Q: What does HSE give for Hf2ZnMgN4 (R3m, No. 160)?
A: The calculated least direct gap is 3.11 eV and the calculated band gap with spin-orbit coupling is 2.18 eV.

Q: What does HSE give for BiLiSe2 (R-3m, No. 166)?
A: The calculated least direct gap is 1.54 eV.

Q: What does HSE give for chalcopyrite ZnGeP2 (I-42d, No. 122)?
A: The calculated least direct gap is 2.01 eV.
In the lab, it shows a smallest direct gap of 2.34 eV (chalcopyrite, 298 K, at Gamma).

Q: What does HSE give for AlInLa2O6 (P21/c, No. 14)?
A: The calculated least direct gap is 5.95 eV.

Task: estimate the HSE result for WZn3Mg5Si3O17 (P1, No. 1).
Answer: calculated least direct gap 4.86 eV and calculated band gap with spin-orbit coupling 4.73 eV

Q: What does HSE give for HfGdKO4 (P-421m, No. 113)?
A: The calculated least direct gap is 5.35 eV.

Task: estimate the HSE result for Be5TiN4 (P63/mmc).
Answer: calculated least direct gap 1.46 eV

Task: estimate the HSE result for Na4O3H2 (I4/mmm, No. 139).
Answer: calculated least direct gap 3.50 eV

Q: What does HSE give for Hf2Lu4Na3RbO12 (C2/m, No. 12)?
A: The calculated least direct gap is 5.84 eV.

Q: What does HSE give for Dy5CoB6O18 (P-3, No. 147) (remark: 4f levels left out)?
A: The calculated least direct gap is 4.22 eV.

Q: What does HSE give for Ba2BiAlO6 (Fm-3m)?
A: The calculated least direct gap is 1.19 eV and the calculated band gap with spin-orbit coupling is 1.23 eV.

Task: estimate the HSE result for zinc-blende CdS (F-43m).
Answer: calculated least direct gap 2.10 eV, calculated band gap with spin-orbit coupling 2.07 eV, density 4.70 g/cm³ and energy above competing phases -429 meV/atom
Experimentally, CdS (F-43m) has a band gap of 2.4 eV (sphalerite), a band gap of 2.4 eV (zincblende, 300 K, direct) and a density of 4.82 g/cm³ (cubic).